{"compound": "a-InGaZnO₄ (cooling rate 270 K/ps)", "system": "O atom (neighbours Ga at 1.80 Å (which has 4 O), Zn at 1.94 Å (4 O), In at 2.12 Å (5 O)), defect-free, quenched sample 2, 1 eV broadening, energy scale calibrated to ZnO's measured peak", "method": "LAK with a full core hole on r2SCAN geometries", "remark": "not checked against measurements; a learned potential made the glass", "O K-edge XAS peak cross-section (1st of 4 peaks) [Mb]": 0.98, "O K-edge XAS intensity at the top of peak 2 of 4 (as a cross section) [Mb]": 0.71, "oxygen K-edge X-ray absorption cross section at peak 3 of 4 [Mb]": 0.55, "cross section at the 4th of 4 maxima in the O K-edge XANES [Mb]": 0.40}
{"compound": "a-InGaZnO (In:Ga:Zn = 3:1:1)", "system": "O atom (neighbours Zn at 1.99 Å (which has 4 O), In at 2.14 Å (6 O), In at 2.23 Å (6 O), In at 2.35 Å (6 O)), defect-free, quenched sample 2, 1 eV broadening, energy scale calibrated to ZnO's measured peak", "method": "r2SCAN with half a core hole", "remark": "not checked against measurements; a learned potential made the glass", "O K-edge XAS peak cross-section (1st of 3 peaks) [Mb]": 0.98, "O K-edge XAS intensity at the top of peak 2 of 3 (as a cross section) [Mb]": 1.19, "oxygen K-edge X-ray absorption cross section at peak 3 of 3 [Mb]": 0.77}